Calculated properties

Q: What does HSE06 give for interstitial H near the interface of HfO$_2$/SiO$_2$ on Si(001) (4.8 Å into amorphous HfO$_2$ from interface 2, the first SiO$_2$/HfO$_2$ interface, bonded to 1 O at charge +1 and to 3 Hf at charge -1) (remark: one site in one model; one charge is only metastable; the H stays a proton, with its electrons on the stack's own atoms; this method missed its lab check)?
A: The defect level (0/-1) above E$_V$ of silicon is -1.10 eV, the distance of the (0/-1) trap level below E$_C$ of Si is 2.23 eV, the (0/-1) charge transition level above the VBM of amorphous SiO$_2$ is 2.44 eV, the E$_C$ − E$_t$ (0/-1, a-SiO$_2$) is 5.03 eV, the (0/-1) charge transition level above the VBM of amorphous HfO$_2$ is 2.13 eV and the E$_C$ − E$_t$ (0/-1, a-HfO$_2$) is 3.43 eV.